Calculated properties

compound  symmetry  system  functional  remark  result  expt.
B2 RuTi  -  (110) surface, 17.2 Å film  DFT (PBEsol)  -  surface energy 2.8 J/m²  -
MgAl7  #187  -  MEAM (force field)  -  shear modulus (VRH average) 27.90 GPa; Young's modulus (Voigt–Reuss–Hill average) 73.72 GPa; Γ-point frequency of the computational cell's topmost phonon branch 321.3 cm⁻¹; mixing energy relative to Mg and Al in the P63/mmc structure 4.548 meV atom⁻¹; VRH Poisson's ratio 0.321; aggregate compressional wave velocity VP 6.452 km s⁻¹  -
ordered Zn3Al0.5Ga1.5O6  #6  -  DFT (PBE)  -  enthalpy of formation -1.7 eV/atom  -
HfTiO4  Pmc21  Ta substituting for Hf, 1 in 4  DFT-LDA  doubtful: the moment doesn't fit the electron count, so bands are partly filled on this k-mesh  total spin moment per cell 0.764 μB; largest local magnetic moment (spin contribution) 0.170 μB  -
GaN (gallium mononitride)  -  (10-10) surface, 5.6 Å film  r2SCAN meta-GGA  -  calculated direct gap Eg,dir 2.244 eV  bulk GaN (wurtzite, P63mc): band gap 3.42 eV
BaGaAu4  #191  -  r2SCAN meta-GGA  -  enthalpy of formation -0.4 eV/atom  -
TiMoAl6  #12  neutral Mo on the Al site (Mo_Al) (next to 8 Al, 2 Mo and 2 Ti), 24-atom cell  rev-vdW-DF2  -  mean density of states in a window of roughly ±0.4 eV centred on EF 0.420 states/eV per atom  -
ordered W0.5Mo0.5SSe  #187  substitutional Ta impurity at the W site (Ta_W), 1 in 4  PBE+D3(BJ)  -  unit cell dimension a 3.232 Å; c lattice constant 12.36 Å; average distance from the impurity site to the 6 nearest atoms 2.553 Å; per-atom volume change ΔV/V0 0.702 %  -
Sn2PbSi2Ge5  C2  -  PBE+D3(BJ)  -  mean density of states in a window of roughly ±0.4 eV centred on EF 0.051 states/eV per atom  -
D022 NbPd3  I4/mmm  (100) surface, 7.9 Å film  SevenNet-0 (machine-learned potential)  -  surface energy 1.4 J/m²  -
beta-trisilicon tetranitride  #176  (0001) surface, 4.4 Å film  DFT-LDA  -  surface energy 3.4 J/m²  Si3N4 (phase not stated): mean surface energy 1.8 J/m² (powder, clean, not oxidised)
NaNCO  #160  neutral Na monovacancy (V_Na), 52-atom cell  r2SCAN meta-GGA  -  total spin moment per cell 1 μB; largest local magnetic moment (spin contribution) 0.040 μB  -
TaW2Mo2  C2/m  -  r2SCAN meta-GGA  -  enthalpy of formation -0.1 eV/atom  -
ordered In0.5Ga0.5Se  #164  -  PET-OMat-S+D3(BJ) (machine-learned potential)  -  enthalpy of formation -0.5 eV/atom  -
Ru3Cu3Al2  #166  neutral Ru on the Cu site (Ru_Cu) (next to 2 Cu and 6 Ru), 32-atom cell, from the pure elements  PET-MAD-S 1.6 (machine-learned potential)  -  E_f 0.7 eV  -
ZnPtF6  #148  substitutional Sb impurity at the Zn site (Sb_Zn), 1 in 4  DFT (PBEsol)  doubtful  total spin moment per cell 1 μB; largest local magnetic moment (spin contribution) 0.170 μB  -